| Crystal | Symmetry | Method | ΔE_mix vs. Pbam Ta2O5 and Pbam Nb2O5 [meV atom⁻¹] |
|---|---|---|---|
| TaNbO5 (tantalum niobium oxide) | Pmc2_1, orthorhombic | r2SCAN | 1.440 |
| ordered Ta1.5Nb0.5O5 | Pm, monoclinic | r2SCAN | 0.743 |
| ordered Ta0.5Nb1.5O5 | Pm, monoclinic | SevenNet-0 (machine-learned potential) | 1.126 |